[r2SCAN+U] Ca3Fe2Mo2O12 in P1: bulk modulus B = 150 GPa
[r²SCAN] Ru2VGa in P4/mmm: volume per atom = 13 Å³/atom
[r²SCAN] PrNi2B2C in I4/mmm: interband imaginary permittivity ε″ at 0.5 eV = 12, interband imaginary permittivity ε″ at 0.75 eV = 8.0, interband imaginary permittivity ε″ at 1 eV = 10, interband imaginary permittivity ε″ at 1.25 eV = 12, interband imaginary permittivity ε″ at 1.5 eV = 15, interband imaginary permittivity ε″ at 2 eV = 18
[r2SCAN+rVV10] CsK4Br5 in Immm: mean Bader charge on cesium atoms = 0.81 e, mean Bader charge on potassium atoms = 0.84 e, mean Bader charge on bromine atoms = -0.84 e